When iron hopping between interstitial positions in AlNTi₂ [No. 194] is calculated with DFT-r2SCAN, the m_Fe at the TS is 2.19 Bohr magnetons, the transition-state relaxation volume is 9.9 Å3, the nearest iron-aluminum distance at the transition state is 2.20 Å and the nearest iron-titanium distance at the transition state is 2.45 Å.
We ran DFT-r2SCAN on iron hopping between interstitial positions in B₂Hf [No. 191] (remark: a structure wasn't relaxed in its final electronic state) and found that its magnetic moment of Fe in the lowest-energy state is 0.89 Bohr magnetons, its ΔV_rel (ground state) is 22.3 Å3 and its shortest Fe-B distance in the lowest-energy state is 1.91 Å.
When iron hopping between interstitial positions in NTa [No. 187] is calculated with RPBE on r2SCAN geometries, the m_Fe at the TS is 0.72 Bohr magnetons.
We ran PBEsol on r2SCAN geometries on iron diffusion via vacancies in NV [No. 187] (substituting for V, as a complex with a vacant V site) and found that its magnetic moment of Fe in the lowest-energy state is 1.86 Bohr magnetons.